## CsHoZnTe3 (space group Cmcm), on the r2SCAN+rVV10 structure
DD-RSH-CAM results
remark: 4f levels left out
calculated least direct gap: 2.50 eV
experiment: band gap 2.12 eV (orthorhombic, approximate)

## CrF3 (space group R-3c)
HSE06 results
calculated least direct gap: 5.22 eV